Calculated properties

r2SCAN+U run on RbMgUCl₆ (P3̄1c) finished: electron band mass = 11.00 m_e
r2SCAN+rVV10 run on Tl₃AlS₃ (P2₁/c) finished: mean Bader effective charge QB of Tl = 0.58 e, mean Bader effective charge QB of Al = 2.33 e, mean Bader effective charge QB of S = -1.36 e
DFT-r2SCAN run on Eu₂Si₂O₇ (Pnma) finished: electron effective mass along b = 7.0 m_e
DFT-r2SCAN run on ordered Zr₀.₅Ti₁.₅As (I4mm) finished: PDOS(EF) of zirconium 4d orbitals per eV per atom of Zr = 0.39, PDOS(EF) of titanium 3d orbitals per eV per atom of Ti = 0.81, PDOS(EF) of arsenic 4s orbitals per eV per atom of As = 0.004, PDOS(EF) of arsenic 4p orbitals per eV per atom of As = 0.048
DFT-r2SCAN run on MgIn2Ga (P4/mmm) finished: abs(CQ) for In = 66.3 MHz, highest NQR transition frequency for In = 10.7 MHz, EFG Vzz (Ga) = 2.05 ×10²¹ V/m², EFG asymmetry (Ga) = 0.00, abs(CQ) for Ga = 8.49 MHz, highest NQR transition frequency for Ga = 4.25 MHz
DFT-r2SCAN run on Ti₂Co₃Si₂ (R3m) finished: relative change in magnetic moment per unit volumetric strain, (dM/M)/(dV/V) = 2.18, bulk modulus = 199 GPa
r2SCAN+rVV10 run on C₁₂H₁₀CoN₄O₆V₂ (P1̄) finished: modulus of elasticity in shear = 13.2 GPa, Young's modulus E = 33.9 GPa, Poisson's coefficient ν = 0.28, theoretical density = 2.17 g cm⁻³, bulk modulus = 19.5 GPa, elastic anisotropy (universal index) = 5.7
DFT-r2SCAN run on Sc₂Ru₅AlSi₂ (P4/mbm) finished: mean Bader effective charge QB of Sc = 1.63 e, mean Bader effective charge QB of Ru = -1.29 e, mean Bader effective charge QB of Al = 1.74 e, mean Bader effective charge QB of Si = 0.72 e
r2SCAN shifted to the HSE06 gap run on KGaH₃BP₂O₁₀ (C2/c) finished: long-wavelength refractive index = 1.59, high-frequency dielectric constant = 2.54, real part of the complex refractive index at 589 nm = 1.60, long-wavelength birefringence = 0.042, Δn at 589 nm = 0.043, Abbe number = 89
DFT-r2SCAN run on Na₃Hg₂RhO₆ (C2/m) finished: number of electrons in occupied 5d states per Hg atom = 9.9, band center ε_5d − E_VBM of occupied Hg states = -5.63 eV, number of electrons in occupied 4d states per Rh atom = 6.7, band center ε_4d − E_VBM of occupied Rh states = -3.79 eV, number of electrons in occupied 2p states per O atom = 5.0, band center ε_2p − E_VBM of occupied O states = -2.72 eV
DFT-r2SCAN run on Hf₆FeSe₂ (P6̄2m) (remark: metallic, and in good metals electrons carry most of the heat) finished: Pugh's ratio B/G = 1.81, speed of sound (longitudinal) = 4.32 km/s, vt = 2.44 km/s, Debye sound velocity vD = 2.71 km/s, T_Debye = 304 K, lower limit of lattice thermal conductivity = 0.73 W/(m·K)
DFT-r2SCAN run on InBF₄ (Pmn2₁) finished: electron band mass = 0.92 m_e
r2SCAN+U run on BaFe(BO3)2 (P-1) finished: mean Ba Bader volume = 24.0 Å³, mean Fe Bader volume = 7.0 Å³, mean B Bader volume = 1.7 Å³, mean O Bader volume = 14.5 Å³
DFT-r2SCAN run on Au2GaBi (R-3m) finished: abs(CQ) for Bi = 63.3 MHz, highest NQR transition frequency for Bi = 10.6 MHz
r2SCAN+rVV10 run on C₆H₅N₂Cl (P1̄) finished: hole effective mass mh* at 14° to the [11̄1̄] axis = 4.5 m_e, hole effective mass mh* at 20° to the [111̄] axis = 20 m_e, hole effective mass mh* at 12° to the [11̄1] axis = 25 m_e
DFT-r2SCAN run on TiMnPd₂ (I4/mmm) finished: ρλ figure of merit along the worst transport axis = 39.6 ×10⁻¹⁶ Ω m²